Computed values

Within DFT (PBEsol), zinc blende GaN with Ca on 25% of the cation sites and Zr on 25% of the cation sites (stress-free, one quasi-random Ga24Ca12Zr12N48 cell) (remark: not checked against measurements) is found to have an a of 4.796 Å.
3C-SiC (F-43m) with Ga on 0.926% of the C sites (4.5×10²⁰ cm⁻³) (periodic array of neutral dopants, at the undoped r2SCAN lattice, site symmetry -43m) was studied in r2SCAN meta-GGA (remark: not checked against measurements), where its mean nearest-neighbour distance of gallium equals 2.172 Å, its off-centre displacement of gallium equals 0.00 Å, its total magnetic moment per dopant equals 1 μ_B and its average distance from the original host atom to its nearest neighbors before substitution equals 1.887 Å.
Within rev-vdW-DF2//r2SCAN+rVV10, the reaction Ru(C6H6)(chd) → Ru(C6H6)* + chd (Ru(C6H6)(chd) = (benzene)(1,3-cyclohexadiene)ruthenium) on 2×1-reconstructed Si(100) with both atoms of each dimer terminated by one H apiece (cell footprint 1.18 nm²) (remark: r2SCAN+rVV10 missed its lab check on barriers; a lower path may exist; from a constrained structure, not a true saddle; the products lie above the transition state) is found to have a barrier height measured from the adsorbed state of 1.55 eV and a transition-state energy referenced to the reactants at infinite separation of 0.99 eV.
wurtzite Ga0.75Sc0.25N containing 12.5 at.% lanthanum relative to total cations (fully relaxed, single Ga30Sc12La6N48 SQS, single domain) was studied in r2SCAN meta-GGA (remark: the same calculation in r2SCAN+rVV10 missed its lab check), where its piezo coefficient d33 equals 15.1 pm/V, its piezo coefficient d31 equals -6.3 pm/V, its piezo coefficient d15 equals -5.4 pm/V and its d33,f with in-plane substrate clamping, along c equals 8.55 pm/V.
Within LC-ωPBE-D3(BJ)/SMD//B3LYP-D4, H3PO4-promoted Si–N hydrolysis of the silicon nitride model cluster Si(OH)3-NHSiH3 in water (with 3 extra explicit water molecules and 1 M etchant, via an associative route) (remark: this method missed its lab check) is found to have a reactant-complex free energy at 25 °C, referenced to the free reactants of 22.0 kJ/mol, a free energy of the Si–O bond-forming transition state TS1 relative to the isolated reactants at 25 °C of 41.6 kJ/mol, a free energy of intermediate 1 (adduct) at 25 °C with respect to the separated reactants of 25.9 kJ/mol, a Gibbs free energy of the second intermediate (adduct) relative to the separated reactants at 25 °C of 22.8 kJ/mol, a Gibbs free energy of TS3 (Si-N bond cleavage) relative to the separated reactants at 25 °C of 33.8 kJ/mol and a relative Gibbs energy of the post-reaction complex (25 °C, separated reactants as zero) of -19.2 kJ/mol.
Within harmonic transition-state theory on rev-vdW-DF2, the reaction AlH3Br* → AlH2Br* + H* on Mo(110) (remark: this method missed its lab check on barriers; a bond is so stretched that an adsorbate may be little more than its pieces) is found to have a log10 k_fwd (s⁻¹) at 200 °C of 12.4, a log10 k_fwd (s⁻¹) at 300 °C of 12.5 and a log10 k_fwd (s⁻¹) at 400 °C of 12.6.
the elementary step CHCC* → CCC* + H* at the Al/Co-terminated (110) surface of CoAl was studied in rev-vdW-DF2 (remark: the program warned about an electronic state), where its breaking C-H bond distance at the TS equals 1.68 Å, its magnitude of the imaginary vibrational wavenumber at the saddle point, slab kept rigid equals 811 cm-1, its q_Bader(ads) at the TS equals -1.85 e and its ZPE correction to the forward barrier equals -0.14 eV.
Within r2SCAN+rVV10 on r2SCAN geometries, the recoil ejection of NH2 from the surface of aminated monoclinic HfO2(001), with 3.8 bridging NH2 and 3.8 bridging OH per nm² (recoil group: whole NH2, direction: outward normal, N-Hf bonds to surface: 2, depth of group's N below highest atom: 0.82 Å, cell: 1.06 nm², temperature: 0 K) (remark: not checked against measurements) is found to have a neutral NH2 removal energy at frozen geometry of 5.16 eV.
gaseous GeCl2(CO) (name: carbonyldichlorogermanium) was studied in ωB97M-V//ωB97X-D3(BJ), where its C 2p character of the added electron's orbital in the geometry-optimised anion equals 36 %, its Ge 4p character of the added electron's orbital in the geometry-optimised anion equals 27 %, its O 2p character of the added electron's orbital in the geometry-optimised anion equals 19 %, its C 2s character of the added electron's orbital in the geometry-optimised anion equals 4 %, its Cl 3p character of the added electron's orbital in the geometry-optimised anion equals 4 % and its added-electron orbital character not attributable to occupied free-atom shells (geometry-optimized anion) equals 8 %.
dissociation of surface-bound cyclo[C(CHCH2)CCCHCH] into cyclo[C(CHCH)CCCHCH]* and H* on NiSi2(111) terminated by Si was studied in optB88-vdW//rev-vdW-DF2 (remark: the same calculation in rev-vdW-DF2 missed its lab check), where its activation energy from the adsorbed reactant equals 1.22 eV.
A surface Ru atom (bonded to 6 Al and 4 Ru, and to Cl of the adsorbate; 0.2 Å above the adsorbate-free surface's top heavy atom; one of 4 alike) beside intact adsorbed TaCl5 on bare RuAl (110) substrate (surface coverage 1.00 nm⁻²) was studied in PBEsol ΔSCF on r2SCAN+rVV10 geometries (remark: its lab check passed, but had no case like this; at best metastable, as a reacted form is lower), where its Ru 3d5/2 chemical shift referenced to the substrate's own Ru 3d5/2 line equals 0.26 eV.
The band of the Si-Cl stretch of Cl bonded to Si (mixed with the torsion of NH2 bonded to Si; skeletal bend at Si bonded to two C, Cl and N; one mode per cell) at the reacting site after the step N-H* + SiMe3Cl → N-SiMe2Cl* + CH4 on β-Si3N4(0001) with NH2 and NH coverages of 6.0 and 6.0 nm⁻² (cell covering 1.5 square nanometres) was studied in r2SCAN+rVV10 (remark: not checked against measurements; the product may have lower forms; less sure, as it couples to atoms that were held), where its infrared band strength per cell for out-of-plane polarisation equals 4.2 km/mol.
gaseous WCp2 (name: bis(cyclopentadienyl)tungsten) was studied in binary-encounter-Bethe (BEB) theory on Hartree-Fock orbitals with an ωB97M-V threshold (remark: not checked against measurements; Hartree-Fock's electronic state may differ from DFT's), where its ⟨σ_ion v⟩ for Maxwellian electrons at kT_e = 2 eV equals 2.4e-15 m³/s, its ⟨σ_ion v⟩ for Maxwellian electrons at kT_e = 3 eV equals 1.2e-14 m³/s, its ⟨σ_ion v⟩ for Maxwellian electrons at kT_e = 5 eV equals 5.5e-14 m³/s and its ⟨σ_ion v⟩ for Maxwellian electrons at kT_e = 10 eV equals 2.3e-13 m³/s.
Off-center O on Ni's site in Ni2Si (Pnma) (the 4c Ni site whose nearest neighbor is Si at 2.29 Å) was studied in RPBE + defect scattering theory (remark: not checked against measurements; another form has nearly the same energy), where its direction-averaged residual resistivity per atomic percent in the dilute limit equals 33.2 μΩ cm per at.%.
Within DD-RSH-CAM, As on N's site in wurtzite AlN (P63mc) is found to have a r_min(As–Al), charge state q = 0 of 2.23 Å, a displacement of As from the lattice site in charge state 0 of 0.05 Å, a r_min(As–Al), charge state q = -1 of 2.24 Å and a displacement of As from the lattice site in charge state -1 of 0.13 Å.
Ge on Sb's site at the coherent twin boundary on (111) in GaSb (F-43m) (a rotation twin, charge -1) was studied in HSE06 on r2SCAN geometries (remark: not checked against measurements), where its dopant segregation energy at the site closest to the fault plane, taken from the side of the polar fault with the lower dopant energy, negative values meaning segregation is favored equals 0.031 eV and its minimum segregation energy over sites near the planar fault, for the side of the polar fault on which the defect has the lower energy, negative if bound to the fault equals 0.001 eV.
Within r2SCAN meta-GGA, an O atom (neighbours Zn at 1.98 Å (which has 4 O), Zn at 1.99 Å (4 O), Zn at 2.03 Å (5 O), In at 2.08 Å (4 O); 1.53 Å from the defect) at an O vacancy (charge +1; the missing O was bonded to 1 In, 1 Ga and 2 Zn; nearest metals Ga at 1.8 Å, In at 2.0 Å, Zn at 2.1 Å, Zn at 2.1 Å and Zn at 3.5 Å) in amorphous In-Ga-Zn oxide (In:Ga:Zn = 1:3:6) (remark: a learned potential made the glass; this form is never the stable one in HSE06) is found to have an atomic s spin population ρs in the PAW sphere of 0.008 electrons and a p spin population ρp inside the atom's PAW sphere of 0.052 electrons.
CCHCCHCO adsorbed on Ru(0001) was studied in RPBE//rev-vdW-DF2 (remark: the same calculation in rev-vdW-DF2 missed its lab check), where its formation energy taking CH4(g), H2O(g) and H2(g) as reference states equals 6.91 eV.
Within HSE06-D3(BJ)//r2SCAN+rVV10, the reaction Pb* + F* + Si(CH3)3(OCH3)(g) → Pb(OCH3)* + SiF(CH3)3(g) at a top Pb atom (originally bonded to 7 F) on PbF2 (β polymorph), (111) surface (simulation cell with a 1.35 nm² cross-section parallel to the surface) (remark: not checked against measurements) is found to have a reaction energy of the ligand's uptake of 0.34 eV.
Within HSE06//r2SCAN+rVV10, the 2×1-reconstructed Si0.5Ge0.5(100) surface, one Cl per dimer atom (simulation cell with a 1.23 nm² cross-section parallel to the surface) (remark: one random arrangement of the alloy) is found to have a vacuum-referenced VBM of the slab's upper half of -6.58 eV and a conduction band edge of the slab's upper half on the absolute (vacuum) scale of -4.89 eV.
A Ga atom (neighbours O at 1.85, 1.86, 1.88 and 1.90 Å; nearest metal Ga at 2.85 Å; 1.86 Å from the defect) at an O vacancy (charge +1; the missing O was bonded to 3 Ga; nearest metals Ga at 1.7 Å, Ga at 1.9 Å, Ga at 2.0 Å, Ga at 3.1 Å and Ga at 3.4 Å) in am-Ga2O3 was studied in LAK on r2SCAN geometries (remark: a learned potential made the glass; this form is never the stable one in HSE06), where its atomic s spin population ρs in the PAW sphere equals 0.011 electrons, its p spin population ρp inside the atom's PAW sphere equals 0.008 electrons and its d component of the site-projected spin magnetisation (PAW sphere) equals 0.007 electrons.
the ligand-exchange pathway from Al(CH3)2Cl + Zn(C2H5)2 to Al(C2H5)(CH3)2 + Zn(C2H5)Cl in the gas phase was studied in r2SCAN-D4//ωB97X-D3(BJ) (remark: not checked against measurements), where its ΔH of reaction at 298 K equals 13.6 kJ/mol.
Substitutional Fe on the C site in 4H-SiC (P63mc, No. 186) (polytype 4H, Fe relaxed away from the quasi-cubic C position, resembling a vacancy–interstitial pair, 1×10²⁰ neutral defects per cm³) was studied in PBEsol (partly with r2SCAN force constants) + T-matrix and Boltzmann transport (remark: the same calculation in r2SCAN missed its lab check; from a small supercell, whose images affect the defect strongly), where its κ_lat perpendicular to c at room temperature equals 143 W m⁻¹ K⁻¹ and its c-axis lattice thermal conductivity κL at room temperature equals 134 W m⁻¹ K⁻¹.
Within r2SCAN-D4/SMD//B3LYP-D4, the aqueous cleavage of the Si-O bond of Si(NHSiH3)2(OH)-OSiH3 (a cluster model of silicon oxynitride) by H3PO4 (3 further explicit waters, etchant at 1 mol/L, an alternative to the lowest path found, associative path) (remark: this method missed its lab check) is found to have a Gibbs free energy barrier at 25 °C (largest rise from the reactants or any preceding minimum) of 62.7 kJ/mol.